r2SCAN gives MgBeSe2 (I-42d) (remark: signs depend on the cell's orientation) an ionic part of the EO coefficient r41 of 0.81 pm/V and an ionic part of the EO coefficient r63 of 0.73 pm/V.
r2SCAN gives Mg2IrZn (Cmcm) a magnitude of the Ir quadrupole coupling constant of 189 MHz and a position of the highest-frequency peak in the iridium NQR spectrum of 101 MHz.
r²SCAN + spin-orbit coupling gives Zr6Co5Rh (Cmmm) a Rh orbital moment for magnetization along the b axis of 0.020 μ_B and a Rh orbital moment for magnetization along the c axis of 0.019 μ_B.
r2SCAN predicts that Ta2Co3Si (P63/mmc) has a paramagnetic Curie–Weiss temperature of 3.9 K.
r2SCAN gives YFeCoGe2 (I-4m2) a DOS at EF of 0.31 per eV per atom.
HSE06 gives P on S's site in Ir2S3 (Pbcn) (site 4c at 0 0.55 0.25) a (0/−) CTL above the VBM of 0.04 eV and a (0/−) CTL below the CBM of 1.74 eV.
r2SCAN gives Au-197 Mossbauer data on SrNiAuSn2 (P4/nmm) a quadrupolar splitting for Au of -0.60 mm/s, an EFG Vzz (Au) of -5.63 ×10²¹ V/m² and an electric field gradient asymmetry η at the gold nucleus of 0.00.
r²SCAN + spin-orbit coupling gives FePd3Zn2 (P4/mmm) a Fe orbital moment for magnetization along the c axis of 0.079 μ_B and an iron orbital moment m_orb for S ∥ a of 0.049 μ_B.
r²SCAN + spin-orbit coupling predicts that Y2CrAlC (P4/mmm) has a Cr orbital moment for magnetization along the c axis of -0.018 μ_B.
HSE06 predicts that a Cr_i center in 2H-molybdenum disulfide (remark: further charges may be stable) has a (2+/+) CTL above the VBM of 0.29 eV and a (2+/+) CTL below the CBM of 1.04 eV.
HSE06 with a spin-orbit shift gives a ZrNCl/BiClTe heterobilayer a computed band gap of BiClTe of 1.337 eV and a computed band gap of ZrNCl of 2.881 eV.
r²SCAN+U gives SrMo3O6(PO4)2 (P21/m) (calculated at 600 K) a phonon frequency below which 50% of the heat is carried of 59 cm-1.
HSE06 gives a V_S center in Sb2AsS2 (C2/m) (4i position, fractional coordinates 0.4, 0, 0.07) (remark: further charges may be stable) a (2+/0) CTL above the VBM of 0.01 eV and a (2+/0) CTL below the CBM of 0.63 eV.
r²SCAN + spin-orbit coupling predicts that La2MnC4 (Ibam) has a magnetocrystalline anisotropy energy of 0.17 meV per magnetic atom.
r2SCAN predicts that LaMn4Al8 (I4/mmm) (remark: With all its spins parallel, the crystal lies 9.5 meV per spin above this order in r2SCAN, which is far less than in the model. So its spins don't follow the model, and none of these values can be relied on) has an antiferromagnetic ordering temperature of 491 K, a magnetic transition temperature (MFA) of 750 K, a paramagnetic Curie–Weiss temperature of -475 K, a magnon bandwidth W of 231 meV and a maximum spin-wave velocity of 67 km s⁻¹.
r2SCAN predicts that Ge5Se4S (C2/m) has an electric field gradient asymmetry η at the sulfur nucleus of 0.59.
r²SCAN+U predicts that iron fluorosulfate (C2/c) has a r.m.s. amplitude of vibration of oxygen parallel to the a axis at 298 K of 0.109 Å, a u_rms(O) along b at 298 K of 0.097 Å, a u_rms,∥c(O, 298 K) of 0.108 Å, a r.m.s. amplitude of vibration of fluorine parallel to the a axis at 298 K of 0.119 Å, a u_rms(F) along b at 298 K of 0.109 Å and a u_rms,∥c(F, 298 K) of 0.119 Å.
r²SCAN+U gives BaNiNpO6 (C2) a one-dimensional rms displacement of Ba atoms at 0 K of 0.040 Å, a one-dimensional rms displacement of Ni atoms at 0 K of 0.041 Å, a one-dimensional rms displacement of Np atoms at 0 K of 0.028 Å and a one-dimensional rms displacement of O atoms at 0 K of 0.062 Å.
r²SCAN+rVV10 predicts that WOBr4 (I4) has a one-dimensional rms displacement of W atoms at 0 K of 0.033 Å, a one-dimensional rms displacement of O atoms at 0 K of 0.058 Å and a one-dimensional rms displacement of Br atoms at 0 K of 0.050 Å.
r²SCAN+rVV10 with HSE06 band edges gives a Mn_In center in CdInSbTe (R3m) (in the growth limit that most favours this defect) a defect formation energy at the valence band maximum (q = 0) of 1.06 eV and a defect formation energy at the valence band maximum (q = -1) of 1.21 eV.
r²SCAN + spin-orbit coupling gives ScFeB2 (Pnma) an anisotropy constant K of 0.088 MJ/m³, a magnetocrystalline anisotropy energy of 0.022 meV per magnetic atom, a magnetocrystalline anisotropy field μ₀H_A of 0.72 T, a magnetic hardness parameter κ of 1.09 and a theoretical (BH)_max of 19 kJ/m³.
r2SCAN gives Os-189 Mossbauer data on UNpNiOs (F-43m) an eQV_zz(Os) of 0.20 mm/s, an EFG Vzz (Os) of 0.28 ×10²¹ V/m² and an electric field gradient asymmetry η at the osmium nucleus of 0.00.
r2SCAN predicts that Zr2MnB2 (P4/mbm) has an antiferromagnetic ordering temperature of 285 K, a magnetic transition temperature (MFA) of 449 K, a paramagnetic Curie–Weiss temperature of 31 K and a spin-wave velocity along the slowest direction of 28 km s⁻¹.
r²SCAN+rVV10 with HSE06 band edges predicts that an arsenene/BiClTe heterobilayer (remark: this method failed a lab check: barrier for holes) has a valence band step from arsenene to BiClTe of -0.220 eV.
r2SCAN gives Au-197 Mossbauer data on La5PtAu2 (Pbam) a quadrupolar splitting for Au of 1.40 mm/s, an EFG Vzz (Au) of 12.6 ×10²¹ V/m² and an electric field gradient asymmetry η at the gold nucleus of 0.52.
G₀W₀@HSE06 predicts that Th2Se5 (Pbcn) (using the r²SCAN-relaxed structure) has a computed band-gap energy of 1.59 eV.
r²SCAN+rVV10 with HSE06 band edges gives N on O's site in PrOBr (P4/nmm) (in the growth that favours it most) a defect formation energy at the valence band maximum (q = 0) of 1.74 eV.
r²SCAN + spin-orbit coupling gives CsAlVF6 (Imma) an anisotropy constant K of 0.028 MJ/m³ and a magnetocrystalline anisotropy energy of 0.023 meV per magnetic atom.
r2SCAN predicts that Sr2IrNbO6 (C2/m) has an EFG Vzz (Ir) of -0.64 ×10²¹ V/m² and an electric field gradient asymmetry η at the iridium nucleus of 0.39.
HSE06 + spin-orbit coupling gives holes in LuBiO4 (C2/c) a highest power factor normalised by the relaxation time at 300 K of 9.2 ×10¹⁰ W/(m K² s), a highest power factor normalised by the relaxation time at 600 K of 24 ×10¹⁰ W/(m K² s) and a highest power factor normalised by the relaxation time at 900 K of 34 ×10¹⁰ W/(m K² s).
r²SCAN+rVV10 with HSE06 band edges predicts that Cmcm TlI(001) on P21/m V2O5(001) has a conduction band step from V2O5 to TlI of 2.03 eV.
HSE06 + spin-orbit coupling predicts that holes in Sr2CaAsN (Imma) has a thermopower at 300 K for a doping level of 1e+18 cm⁻³ of 376 μV K⁻¹, a thermopower at 300 K for a doping level of 1e+19 cm⁻³ of 192 μV K⁻¹, a thermopower at 300 K for a doping level of 1e+20 cm⁻³ of 81 μV K⁻¹ and a thermopower at 300 K for a doping level of 1e+21 cm⁻³ of 44 μV K⁻¹.